BEEF-vdW run on rhombohedral Ta5Ti2C7 (space group R-3m), Zr_Ti defect, doped with 25% zirconium finished: near-Fermi-level density of states (DOS, window half-width ≈ 0.4 eV) = 0.300 states/eV per atom
BLYP run on monoclinic Zr3CoSi3 (space group C2/m), Ta_Zr defect (7-fold site), 1 out of 18 finished: near-Fermi-level density of states (DOS, window half-width ≈ 0.4 eV) = 0.559 states/eV per atom